DFT results

Compound & Space group & System & Theory & Remark & Result \\
\hline
TaRuB & Pmma & r2SCAN structure, axes b < c < a & DFT (r2SCAN) & - & ballistic conductance per area (across the (001) plane) 0.211 ×10¹⁵ S/m²; ballistic conductance per area (across the (100) plane) 0.413 ×10¹⁵ S/m²; ballistic conductance per area (across the (010) plane) 0.887 ×10¹⁵ S/m²; ballistic conductance per area (across the (110) plane) 0.861 ×10¹⁵ S/m²; ballistic conductance per area (across the (101) plane) 0.286 ×10¹⁵ S/m²; ballistic conductance per area (across the (011) plane) 0.797 ×10¹⁵ S/m² \\
Pd2Ta & Immm, #71 & r2SCAN-relaxed structure, a < b < c & DFT (PBEsol) & - & ballistic conductance per area (across the (001) plane) 0.493 ×10¹⁵ S/m²; ballistic conductance per area (across the (100) plane) 0.943 ×10¹⁵ S/m²; ballistic conductance per area (across the (010) plane) 0.901 ×10¹⁵ S/m²; ballistic conductance per area (across the (110) plane) 0.923 ×10¹⁵ S/m²; ballistic conductance per area (across the (101) plane) 0.925 ×10¹⁵ S/m²; ballistic conductance per area (across the (011) plane) 0.844 ×10¹⁵ S/m² \\
6R-CaSi2 & R-3m & - & DFT (r2SCAN) & not checked against measurements & ballistic conductance per area (across the (0001) plane) 0.100 ×10¹⁵ S/m²; ballistic conductance per area (across the (10-10) plane) 0.180 ×10¹⁵ S/m²; ballistic conductance per area (across the (11-20) plane) 0.179 ×10¹⁵ S/m²; ballistic conductance per area (across the (10-11) plane) 0.181 ×10¹⁵ S/m²; ballistic conductance per area (mean over all planes) 0.165 ×10¹⁵ S/m² \\
RuSiTa & Ima2, #46 & r2SCAN-optimized geometry with lattice parameters c < a < b & LAK & - & ballistic conductance per area (across the (001) plane) 0.164 ×10¹⁵ S/m²; ballistic conductance per area (across the (100) plane) 0.446 ×10¹⁵ S/m²; ballistic conductance per area (across the (010) plane) 0.177 ×10¹⁵ S/m²; ballistic conductance per area (across the (110) plane) 0.390 ×10¹⁵ S/m²; ballistic conductance per area (across the (101) plane) 0.323 ×10¹⁵ S/m²; ballistic conductance per area (across the (011) plane) 0.177 ×10¹⁵ S/m² \\
tungsten aluminum boride (WAlB) & Cmcm, #63 & - & hybrid DFT (HSE06) & not checked against measurements & ballistic conductance per area (across the (111) plane) 0.359 ×10¹⁵ S/m²; ballistic conductance per area (mean over all planes) 0.309 ×10¹⁵ S/m² \\
VIr3 & Pm-3m & r2SCAN structure & r2SCAN + SOC & - & ballistic conductance per area (across the (001) plane) 0.690 ×10¹⁵ S/m²; ballistic conductance per area (across the (110) plane) 0.664 ×10¹⁵ S/m²; ballistic conductance per area (across the (111) plane) 0.680 ×10¹⁵ S/m² \\
molybdenum borosilicide (Mo5SiB2) & I4/mcm, #140 & relaxed using the r2SCAN functional & hybrid DFT (HSE06) & - & ballistic conductance per area (across the (001) plane) 0.781 ×10¹⁵ S/m²; ballistic conductance per area (across the (100) plane) 0.653 ×10¹⁵ S/m²; ballistic conductance per area (across the (110) plane) 0.661 ×10¹⁵ S/m²; ballistic conductance per area (across the (101) plane) 0.716 ×10¹⁵ S/m²; ballistic conductance per area (across the (111) plane) 0.699 ×10¹⁵ S/m² \\
NiSi3Y & Cmmm, #65 & r2SCAN-optimized geometry with lattice parameters a < c < b & hybrid DFT (HSE06) & - & ballistic conductance per area (across the (001) plane) 0.438 ×10¹⁵ S/m²; ballistic conductance per area (across the (100) plane) 0.462 ×10¹⁵ S/m²; ballistic conductance per area (across the (010) plane) 0.206 ×10¹⁵ S/m²; ballistic conductance per area (across the (110) plane) 0.456 ×10¹⁵ S/m²; ballistic conductance per area (across the (101) plane) 0.422 ×10¹⁵ S/m²; ballistic conductance per area (across the (011) plane) 0.432 ×10¹⁵ S/m² \\
Ru2Si & Pnma, #62 & geometry optimized at the r²SCAN level, axis convention b < a < c & DFT (r2SCAN) & - & ballistic conductance per area (across the (111) plane) 0.636 ×10¹⁵ S/m² \\
BaNi2Si2 & Cmcm, #63 & geometry optimized at the r²SCAN level, axis convention b < a < c & DFT (PBEsol) & - & ballistic conductance per area (across the (001) plane) 0.295 ×10¹⁵ S/m²; ballistic conductance per area (across the (100) plane) 0.280 ×10¹⁵ S/m²; ballistic conductance per area (across the (010) plane) 0.300 ×10¹⁵ S/m²; ballistic conductance per area (across the (110) plane) 0.293 ×10¹⁵ S/m²; ballistic conductance per area (across the (101) plane) 0.304 ×10¹⁵ S/m²; ballistic conductance per area (across the (011) plane) 0.328 ×10¹⁵ S/m² \\
B2CoW2 & Immm, #71 & r2SCAN-relaxed structure, a < b < c & hybrid DFT (HSE06) & - & ballistic conductance per area (across the (001) plane) 0.561 ×10¹⁵ S/m²; ballistic conductance per area (across the (100) plane) 0.694 ×10¹⁵ S/m²; ballistic conductance per area (across the (010) plane) 0.902 ×10¹⁵ S/m²; ballistic conductance per area (across the (110) plane) 0.749 ×10¹⁵ S/m²; ballistic conductance per area (across the (101) plane) 0.673 ×10¹⁵ S/m²; ballistic conductance per area (across the (011) plane) 0.821 ×10¹⁵ S/m² \\
LaRe2Si2 & Imma, #74 & r2SCAN-relaxed structure, a < b < c & hybrid DFT (HSE06) & - & ballistic conductance per area (across the (001) plane) 0.0839 ×10¹⁵ S/m²; ballistic conductance per area (across the (100) plane) 0.297 ×10¹⁵ S/m²; ballistic conductance per area (across the (010) plane) 0.239 ×10¹⁵ S/m²; ballistic conductance per area (across the (110) plane) 0.271 ×10¹⁵ S/m²; ballistic conductance per area (across the (101) plane) 0.293 ×10¹⁵ S/m²; ballistic conductance per area (across the (011) plane) 0.234 ×10¹⁵ S/m² \\
γ-MoC & P-6m2 & r2SCAN structure & hybrid DFT (HSE06) & - & ballistic conductance per area (across the (0001) plane) 0.291 ×10¹⁵ S/m²; ballistic conductance per area (across the (10-10) plane) 0.380 ×10¹⁵ S/m²; ballistic conductance per area (across the (11-20) plane) 0.382 ×10¹⁵ S/m²; ballistic conductance per area (across the (10-11) plane) 0.381 ×10¹⁵ S/m² \\
RhTi2 & I4/mmm, #139 & - & DFT (PBEsol) & not checked against measurements & ballistic conductance per area (across the (001) plane) 0.435 ×10¹⁵ S/m²; ballistic conductance per area (across the (100) plane) 0.607 ×10¹⁵ S/m²; ballistic conductance per area (across the (110) plane) 0.531 ×10¹⁵ S/m²; ballistic conductance per area (across the (101) plane) 0.586 ×10¹⁵ S/m²; ballistic conductance per area (across the (111) plane) 0.535 ×10¹⁵ S/m²; ballistic conductance per area (mean over all planes) 0.524 ×10¹⁵ S/m² \\
Cu & Fm-3m & - & hybrid DFT (HSE06) & not checked against measurements & ballistic conductance per area (across the (001) plane) 1.09 ×10¹⁵ S/m²; ballistic conductance per area (across the (110) plane) 1.17 ×10¹⁵ S/m²; ballistic conductance per area (across the (111) plane) 1.13 ×10¹⁵ S/m²; ballistic conductance per area (mean over all planes) 1.14 ×10¹⁵ S/m² \\
D022 TaNi3 & I4/mmm & r2SCAN structure & DFT (r2SCAN) & - & ballistic conductance per area (across the (001) plane) 0.521 ×10¹⁵ S/m²; ballistic conductance per area (across the (100) plane) 0.552 ×10¹⁵ S/m²; ballistic conductance per area (across the (110) plane) 0.600 ×10¹⁵ S/m²; ballistic conductance per area (across the (101) plane) 0.545 ×10¹⁵ S/m²; ballistic conductance per area (across the (111) plane) 0.591 ×10¹⁵ S/m² \\
Heusler Au2InY & - & relaxed using the r2SCAN functional & DFT (r2SCAN) & - & ballistic conductance per area (across the (001) plane) 0.635 ×10¹⁵ S/m²; ballistic conductance per area (across the (110) plane) 0.631 ×10¹⁵ S/m²; ballistic conductance per area (across the (111) plane) 0.671 ×10¹⁵ S/m² \\
GaLaPt & Pnma, #62 & geometry optimized at the r²SCAN level, axis convention b < a < c & LAK & - & ballistic conductance per area (across the (111) plane) 0.337 ×10¹⁵ S/m² \\
CaZn2Al2 & I4/mmm & r2SCAN structure & hybrid DFT (HSE06) & - & ballistic conductance per area (across the (001) plane) 0.575 ×10¹⁵ S/m²; ballistic conductance per area (across the (100) plane) 0.638 ×10¹⁵ S/m²; ballistic conductance per area (across the (110) plane) 0.640 ×10¹⁵ S/m²; ballistic conductance per area (across the (101) plane) 0.664 ×10¹⁵ S/m²; ballistic conductance per area (across the (111) plane) 0.648 ×10¹⁵ S/m² \\
ZrPd & Cmcm & r2SCAN structure, axes a < c < b & LAK & the lattice has imaginary phonons at 295 K in one or more functionals & ballistic conductance per area (across the (111) plane) 0.445 ×10¹⁵ S/m² \\
HfPdSi & Pnma, #62 & geometry optimized at the r²SCAN level, axis convention b < a < c & LAK & its Fermi surface is small, so slight doping could change this greatly & ballistic conductance per area (across the (111) plane) 0.0496 ×10¹⁵ S/m² \\
BaCd2 & Imma, #74 & r2SCAN-relaxed structure, a < b < c & hybrid DFT (HSE06) & - & ballistic conductance per area (across the (111) plane) 0.267 ×10¹⁵ S/m² \\
SrPd2Sb2 & P4/nmm & r2SCAN structure & DFT (r2SCAN) & - & ballistic conductance per area (across the (001) plane) 0.229 ×10¹⁵ S/m²; ballistic conductance per area (across the (100) plane) 0.462 ×10¹⁵ S/m²; ballistic conductance per area (across the (110) plane) 0.473 ×10¹⁵ S/m²; ballistic conductance per area (across the (101) plane) 0.439 ×10¹⁵ S/m²; ballistic conductance per area (across the (111) plane) 0.457 ×10¹⁵ S/m² \\
GaIY & P-3m1, #164 & relaxed using the r2SCAN functional & DFT (r2SCAN) & without dispersion, so weakly bound layers or chains may lie too far apart & ballistic conductance per area (across the (0001) plane) 0.0294 ×10¹⁵ S/m²; ballistic conductance per area (across the (10-10) plane) 0.0803 ×10¹⁵ S/m²; ballistic conductance per area (across the (11-20) plane) 0.0800 ×10¹⁵ S/m²; ballistic conductance per area (across the (10-11) plane) 0.0786 ×10¹⁵ S/m² \\
Ni2ZnGe & Fm-3m & - & DFT (r2SCAN) & not checked against measurements & ballistic conductance per area (across the (001) plane) 1.06 ×10¹⁵ S/m²; ballistic conductance per area (across the (110) plane) 1.04 ×10¹⁵ S/m²; ballistic conductance per area (across the (111) plane) 1.05 ×10¹⁵ S/m²; ballistic conductance per area (mean over all planes) 1.05 ×10¹⁵ S/m² \\
fluorite-type cobalt disilicide & - & relaxed using the r2SCAN functional & hybrid DFT (HSE06) & - & ballistic conductance per area (across the (001) plane) 0.783 ×10¹⁵ S/m²; ballistic conductance per area (across the (110) plane) 0.801 ×10¹⁵ S/m²; ballistic conductance per area (across the (111) plane) 0.837 ×10¹⁵ S/m² \\
GeNiPt2 & Fmmm, #69 & r2SCAN-relaxed structure, a < b < c & LAK & - & ballistic conductance per area (across the (111) plane) 0.177 ×10¹⁵ S/m² \\
CoTe2 & P-3m1 & r2SCAN structure & LAK & without dispersion, so weakly bound layers or chains may lie too far apart & ballistic conductance per area (across the (0001) plane) 0.321 ×10¹⁵ S/m²; ballistic conductance per area (across the (10-10) plane) 0.531 ×10¹⁵ S/m²; ballistic conductance per area (across the (11-20) plane) 0.534 ×10¹⁵ S/m²; ballistic conductance per area (across the (10-11) plane) 0.477 ×10¹⁵ S/m² \\
Cu3Au-type HfRh3 & - & - & RPBE & not checked against measurements & ballistic conductance per area (across the (001) plane) 0.995 ×10¹⁵ S/m²; ballistic conductance per area (across the (110) plane) 0.999 ×10¹⁵ S/m²; ballistic conductance per area (across the (111) plane) 1.02 ×10¹⁵ S/m²; ballistic conductance per area (mean over all planes) 1.01 ×10¹⁵ S/m² \\
LiRhSn4 & I4/mcm, #140 & relaxed using the r2SCAN functional & hybrid DFT (HSE06) & - & ballistic conductance per area (across the (001) plane) 0.315 ×10¹⁵ S/m²; ballistic conductance per area (across the (100) plane) 0.147 ×10¹⁵ S/m²; ballistic conductance per area (across the (110) plane) 0.145 ×10¹⁵ S/m²; ballistic conductance per area (across the (101) plane) 0.224 ×10¹⁵ S/m²; ballistic conductance per area (across the (111) plane) 0.200 ×10¹⁵ S/m² \\
B2 nickel monoaluminide & Pm-3m, #221 & - & hybrid DFT (HSE06) & not checked against measurements & ballistic conductance per area (across the (001) plane) 0.993 ×10¹⁵ S/m²; ballistic conductance per area (across the (110) plane) 1.03 ×10¹⁵ S/m²; ballistic conductance per area (across the (111) plane) 1.08 ×10¹⁵ S/m²; ballistic conductance per area (mean over all planes) 1.03 ×10¹⁵ S/m² \\
Bi3In5 & I4/mcm, #140 & relaxed using the r2SCAN functional & DFT (PBEsol) & without dispersion, so weakly bound layers or chains may lie too far apart & ballistic conductance per area (across the (001) plane) 0.348 ×10¹⁵ S/m²; ballistic conductance per area (across the (100) plane) 0.449 ×10¹⁵ S/m²; ballistic conductance per area (across the (110) plane) 0.429 ×10¹⁵ S/m²; ballistic conductance per area (across the (101) plane) 0.430 ×10¹⁵ S/m²; ballistic conductance per area (across the (111) plane) 0.428 ×10¹⁵ S/m² \\